We ran LAK on a neutral V_Sb center in anti-Th3P4-type La₄Sb₃ (cell size N_atoms = 28) and found that its density of states within about 0.4 eV of the Fermi level is 0.911 states/eV per atom.
We ran PBE on H4 Mg2 Mo1 O10 W1 in P1 (remark: doubtful) and found that its mean electron mass is 5.02 electron masses.
When Ge1 O4 Si1 in I4̄ is calculated with PBE, the lattice constant a is 5.047 Å and the lattice constant c is 7.506 Å.
We ran PBE on a neutral V_Si center (site 3 of 5) in C1 Si5 in C2/m (cell size N_atoms = 24) and found that its largest shift of a host atom is 0.354 Å.
We ran WC on the Br3 Cs1 Zr1 (101̄0) surface in P6₃/mmc (film 20.7 angstroms in thickness) and found that its density of states within about 0.2 eV of the Fermi level is 0.514 states/eV per atom.
When Mo1 Nb1 Se8 W2 in Pmm2 is calculated with PBE, the density of states within about 0.4 eV of the Fermi level is 0.265 states/eV per atom.
When a Cl_O center (4-fold site) in Na4 O8 S1 Se1 in F222 (1/16 substitution) is calculated with HSE06@PBE, the calculated widest gap near the Fermi level is 3.230 eV, the calculated gap between filled and empty levels is 1.721 eV, the net spin moment of the cell is 1 μB and the largest spin moment on one atom is 0.140 μB.
We ran rVV10 on an ultrathin sheet of Re1 S3 Te1 W1 in P2₁/m (1-layer) and found that its density of states within about 0.2 eV of the Fermi level is 0.450 states/eV per atom.
We ran MACE-MPA-0 (machine-learned potential) on a neutral Ta vacancy in Li2TaNbO6 in R3 (40-atom cell, from the pure elements) and found that its defect formation energy is 14.6 eV.
We ran PBE on the Te-I (0001) surface (film 6.0 angstroms in thickness) and found that its ionization potential is 5.6 eV. When Te (P3121) is measured, the ionisation energy is 4.9 eV (sum of gap and electron affinity).
When CoPtSi2 in P21 is calculated with MACE-MPA-0 (machine-learned potential) (remark: without LO-TO splitting), the top optical phonon is 341 cm⁻¹.
When the Ge2 N4 Si1 (010) surface in P2₁/m (film 6.0 angstroms in thickness) is calculated with PBEsol, the mean distance to the nearest neighbour is 1.725 Å, the distance between the film's outermost nuclei is 5.090 Å and the shortest distance between two atoms is 1.628 Å.
We ran r²SCAN on an As_Sn center (site 1 of 2) in C2 Ge1 Si2 Sn1 in P3m1 (25% As-doped) and found that its density of states within about 0.4 eV of the Fermi level is 0.123 states/eV per atom.
When the Ag5 Li2 (100) surface in C2/m (film 9.6 angstroms in thickness) is calculated with PBE, the work function is 3.8 eV.
We ran PBE+D3(BJ) on rocksalt RbF (remark: doubtful: it includes the strain energy of another functional's geometry) and found that its energy of formation is -2.7 eV per atom. In experiments on RbF (Fm-3m), the formation enthalpy is -553.1 kJ/mol (298 K).
When the Ag1 Bi1 S2 (112̄0) surface in R3̄m (film 4.0 angstroms in thickness) is calculated with MACE-MPA-0+D3(BJ) (machine-learned potential), the surface energy is 0.5 J/m².
When the K2 Pt1 S2 (010) surface in Immm (film 10.3 angstroms in thickness) is calculated with HSE06@PBE, the calculated smallest direct gap is 1.940 eV.
When the Al1 N3 Sc2 (001) surface in Immm (film 18.5 angstroms in thickness) is calculated with PBE, the mean distance to the nearest neighbour is 2.109 Å, the distance between the film's outermost nuclei is 16.71 Å and the shortest distance between two atoms is 1.975 Å.
We ran PBE on the (001) surface of TaNbW2 in C2/c (9.2 Å film) and found that its work function is 4.7 eV.
When the Ce1 Cu1 Sb2 (100) surface in P4/nmm (film 8.7 angstroms in thickness) is calculated with PBEsol, the spin polarisation near the Fermi level is 58.12 % and the largest spin moment on one atom is 0.759 μB.
When a neutral V_Si center (site 2 of 11) in C1 Si11 in Cm (36-site supercell, μ_Si at the Si-rich limit) is calculated with revPBE (remark: doubtful: it includes the strain energy of another functional's geometry), the defect formation energy is 2.3 eV.
When Nb2 O8 V1 W1 in Cmm2 is calculated with revPBE (remark: not the ground state), the density of states within about 0.4 eV of the Fermi level is 0.352 states/eV per atom, the spin polarisation near the Fermi level is 14.66 % and the largest spin moment on one atom is 1.671 μB.
When the C1 Hf2 N2 Ti1 (010) surface in Imm2 (film 9.0 angstroms in thickness) is calculated with PBE+rVV10L (remark: doubtful: it includes the strain energy of another functional's geometry), the surface energy is 1.8 J/m².
When a Ga_Al center (site 1 of 3) in Al3 Hf1 in C2/m (1/24 substitution) is calculated with PBEsol, the density of states within about 0.4 eV of the Fermi level is 0.268 states/eV per atom.